At the SevenNet-0 (machine-learned potential) level, Ca2ScTaO6 (space group P4/mmm) shows a compression modulus of 149 GPa. At the GGA-PBEsol level, NbVB4 (space group #51) (2/2 superlattice) shows a compression modulus of 298 GPa.